First-principles data

ErCuO3 (R-3c, No. 167)
functional: DFT (PBEsol)
remark: not the ground state
density: 8.905 g/cc
average distance from each atom to its closest neighbor: 1.987 Å
unit-cell edge length a: 5.400 Å
length of lattice vector c: 12.35 Å
average nearest-neighbor distance at the 3-coordinate Er site: 2.218 Å

Y2GaAl (P4/mmm, No. 123)
functional: DFT (PBEsol)
density: 5.118 g/cc
average distance from each atom to its closest neighbor: 3.060 Å
unit-cell edge length a: 3.538 Å
length of lattice vector c: 7.116 Å
average nearest-neighbor distance at the 8-coordinate Ga site: 3.050 Å

AgNSiO (Cmcm, No. 63)
functional: r²SCAN+rVV10
density: 4.261 g/cc
average distance from each atom to its closest neighbor: 1.631 Å
unit-cell edge length a: 2.785 Å
lattice parameter b: 11.78 Å
length of lattice vector c: 7.889 Å
d_avg (Si site to first-shell neighbours): 1.632 Å

Bi2SO6 (Cmce, No. 64)
functional: DFT (r2SCAN)
density: 8.519 g/cc
average distance from each atom to its closest neighbor: 1.931 Å
unit-cell edge length a: 5.276 Å
lattice parameter b: 15.20 Å
length of lattice vector c: 5.310 Å
average nearest-neighbor distance at the 6-coordinate S site: 1.792 Å

Na2O8IBr (I-4m2)
functional: DFT (r2SCAN)
density: 3.406 g/cc
average distance from each atom to its closest neighbor: 1.808 Å
unit-cell edge length a: 5.756 Å
length of lattice vector c: 11.21 Å
d_avg (Na site to first-shell neighbours): 2.858 Å

Li3PO4 (I-42m, No. 121)
functional: DFT (PBEsol)
density: 2.497 g/cc
average distance from each atom to its closest neighbor: 1.706 Å
unit-cell edge length a: 4.328 Å
length of lattice vector c: 8.222 Å
average nearest-neighbor distance at the 4-coordinate P site: 1.555 Å
expt.: Li3PO4 (β, Pmn21): density = 2.471 g/cm³ (powder, X-ray density, XRD Rietveld refinement)

CePt (R-3m)
functional: DFT (PBEsol)
density: 14.85 g/cc
average distance from each atom to its closest neighbor: 2.900 Å
unit-cell edge length a: 2.900 Å
length of lattice vector c: 15.44 Å
minimum pair distance r_min around Pt sites: 2.900 Å

Mg3Zn3Se5Te (P3m1)
functional: DFT (PBEsol)
density: 4.342 g/cc
average distance from each atom to its closest neighbor: 2.496 Å
unit-cell edge length a: 4.143 Å
length of lattice vector c: 20.36 Å
average nearest-neighbor distance at the 4-coordinate Zn site: 2.509 Å